First-principles data

With PBE+D3(BJ), we obtain for a sheet of PdNb2O3S3 (space group Cm) (2 layers) a cleavage energy of 0.45 J/m². Calculations on a freestanding sheet of TiMo3Te8 (space group Pm, no. 6) (1-layer-thick film) with PBE+D3(BJ) yield a cleavage energy of 0.70 J/m². With PBE+D3(BJ), we obtain for a sheet of As2Se3 (space group R-3m) (1 layer) a cleavage energy of 0.42 J/m². With PBE+D3(BJ), we obtain for a sheet of CuSnO2 (space group P4mm) (2 layers) a cleavage energy of 0.39 J/m². Calculations on a freestanding sheet of In3Se2S (space group Cm, no. 8) (1-layer-thick film) with PBE+D3(BJ) yield a cleavage energy of 0.31 J/m². With PBE+D3(BJ), we obtain for a freestanding sheet of 3R-MoSe2 (space group R3m, no. 160) (2 layers thick) a cleavage energy of 0.57 J/m². With r²SCAN+D3(BJ), we obtain for a freestanding sheet of α-ZrNI (space group Pmmn, no. 59) (1-layer-thick film) a cleavage energy of 0.25 J/m². Calculations on a sheet of r-BN (space group R3m) (1 layer) with LDA yield a cleavage energy of 0.32 J/m².